First-principles data

formula, symmetry, theory, result
Sr3Cu4Au2, "C2/m, no. 12", DFT (r2SCAN), plasma frequency 4.92 eV; rms electron group velocity at E_F 7.87 ×10⁵ m/s; electrical resistivity times electron MFP 16.5 ×10⁻¹⁶ Ω m²; lowest Drude plasma frequency 3.84 eV; Drude plasma energy (maximum over directions) 5.43 eV; ρλ along the most favorable axis 13.9 ×10⁻¹⁶ Ω m²
Ca2Mg6In3, "P-62m, no. 189", DFT (r2SCAN), plasma frequency 3.90 eV; rms electron group velocity at E_F 5.79 ×10⁵ m/s; electrical resistivity times electron MFP 19.8 ×10⁻¹⁶ Ω m²; lowest Drude plasma frequency 3.26 eV; Drude plasma energy (maximum over directions) 4.93 eV; ρλ along the most favorable axis 12.3 ×10⁻¹⁶ Ω m²
TaFeNiAl, "F-43m, no. 216", DFT (r2SCAN), plasma frequency 2.02 eV; rms electron group velocity at E_F 3.30 ×10⁵ m/s; electrical resistivity times electron MFP 40.9 ×10⁻¹⁶ Ω m²; spin polarisation of the current 99 %
Pd8Bi2Se, "C2/m, no. 12", DFT (r2SCAN), plasma frequency 3.73 eV; rms electron group velocity at E_F 4.76 ×10⁵ m/s; electrical resistivity times electron MFP 17.6 ×10⁻¹⁶ Ω m²; lowest Drude plasma frequency 2.78 eV; Drude plasma energy (maximum over directions) 4.16 eV; ρλ along the most favorable axis 14.0 ×10⁻¹⁶ Ω m²
Ta2VMn3, "P63/mmc, no. 194", DFT (r2SCAN), plasma frequency 1.77 eV; rms electron group velocity at E_F 1.42 ×10⁵ m/s; electrical resistivity times electron MFP 24.2 ×10⁻¹⁶ Ω m²; lowest Drude plasma frequency 1.52 eV; Drude plasma energy (maximum over directions) 2.20 eV; ρλ along the most favorable axis 16.4 ×10⁻¹⁶ Ω m²
K2NiCrSe4, "Fddd, no. 70", r2SCAN+rVV10, plasma frequency 1.28 eV; rms electron group velocity at E_F 2.06 ×10⁵ m/s; electrical resistivity times electron MFP 64.4 ×10⁻¹⁶ Ω m²; lowest Drude plasma frequency 0.40 eV; Drude plasma energy (maximum over directions) 1.73 eV; ρλ along the most favorable axis 36.3 ×10⁻¹⁶ Ω m²
La2Y3Pd2, C2/m, DFT (r2SCAN), plasma frequency 2.46 eV; rms electron group velocity at E_F 2.76 ×10⁵ m/s; electrical resistivity times electron MFP 24.2 ×10⁻¹⁶ Ω m²; lowest Drude plasma frequency 2.32 eV; Drude plasma energy (maximum over directions) 2.66 eV; ρλ along the most favorable axis 21.1 ×10⁻¹⁶ Ω m²
VSe2, P63/mmc, r2SCAN+rVV10, plasma frequency 1.24 eV; rms electron group velocity at E_F 2.33 ×10⁵ m/s; electrical resistivity times electron MFP 107 ×10⁻¹⁶ Ω m²; lowest Drude plasma frequency 0.05 eV; Drude plasma energy (maximum over directions) 1.52 eV; ρλ along the most favorable axis 71.6 ×10⁻¹⁶ Ω m²
NiMn4O8, "C2/m, no. 12", r2SCAN+U, plasma frequency 1.91 eV; rms electron group velocity at E_F 2.17 ×10⁵ m/s; electrical resistivity times electron MFP 34.7 ×10⁻¹⁶ Ω m²; lowest Drude plasma frequency 1.51 eV; Drude plasma energy (maximum over directions) 2.42 eV; ρλ along the most favorable axis 22.4 ×10⁻¹⁶ Ω m²
Ba3Mg3Al8, "Immm, no. 71", DFT (r2SCAN), plasma frequency 3.00 eV; rms electron group velocity at E_F 6.01 ×10⁵ m/s; electrical resistivity times electron MFP 35.3 ×10⁻¹⁶ Ω m²; lowest Drude plasma frequency 2.33 eV; Drude plasma energy (maximum over directions) 3.42 eV; ρλ along the most favorable axis 30.6 ×10⁻¹⁶ Ω m²
Mg3Zr2In3, "Pmmm, no. 47", DFT (r2SCAN), plasma frequency 4.08 eV; rms electron group velocity at E_F 6.38 ×10⁵ m/s; electrical resistivity times electron MFP 20.3 ×10⁻¹⁶ Ω m²; lowest Drude plasma frequency 3.69 eV; Drude plasma energy (maximum over directions) 4.39 eV; ρλ along the most favorable axis 18.6 ×10⁻¹⁶ Ω m²
U2Ni2In, "P4/mbm, no. 127", DFT (r2SCAN), plasma frequency 1.70 eV; rms electron group velocity at E_F 1.67 ×10⁵ m/s; electrical resistivity times electron MFP 31.8 ×10⁻¹⁶ Ω m²; lowest Drude plasma frequency 1.52 eV; Drude plasma energy (maximum over directions) 2.01 eV; ρλ along the most favorable axis 23.8 ×10⁻¹⁶ Ω m²
Sc3Zn2Al4, "C2/m, no. 12", DFT (r2SCAN), plasma frequency 4.17 eV; rms electron group velocity at E_F 5.13 ×10⁵ m/s; electrical resistivity times electron MFP 15.6 ×10⁻¹⁶ Ω m²; lowest Drude plasma frequency 3.88 eV; Drude plasma energy (maximum over directions) 4.65 eV; ρλ along the most favorable axis 13.1 ×10⁻¹⁶ Ω m²
Ba2Pd4GaSn, "P-3m1, no. 164", DFT (r2SCAN), plasma frequency 4.87 eV; rms electron group velocity at E_F 6.61 ×10⁵ m/s; electrical resistivity times electron MFP 14.8 ×10⁻¹⁶ Ω m²; lowest Drude plasma frequency 0.91 eV; Drude plasma energy (maximum over directions) 5.92 eV; ρλ along the most favorable axis 10.1 ×10⁻¹⁶ Ω m²
Ag7Zn5Sn, "Imm2, no. 44", DFT (r2SCAN), plasma frequency 4.84 eV; rms electron group velocity at E_F 7.70 ×10⁵ m/s; electrical resistivity times electron MFP 17.2 ×10⁻¹⁶ Ω m²; lowest Drude plasma frequency 4.58 eV; Drude plasma energy (maximum over directions) 5.20 eV; ρλ along the most favorable axis 15.2 ×10⁻¹⁶ Ω m²
PdPtGa4, "P4/mmm, no. 123", DFT (r2SCAN), plasma frequency 8.16 eV; rms electron group velocity at E_F 11.2 ×10⁵ m/s; electrical resistivity times electron MFP 8.47 ×10⁻¹⁶ Ω m²; lowest Drude plasma frequency 7.95 eV; Drude plasma energy (maximum over directions) 8.27 eV; ρλ along the most favorable axis 8.23 ×10⁻¹⁶ Ω m²